{"formula": "Cs4CdSc2Cl12", "sg": "R-3m", "case": "+3.38% shear strain between [11-20] and [1-100]", "xc": "HSE06", "theoretical band gap [eV]": 4.99}
{"formula": "SiBr3At", "sg": "Pmn21", "xc": "HSE06+D3", "theoretical band gap [eV]": 4.09}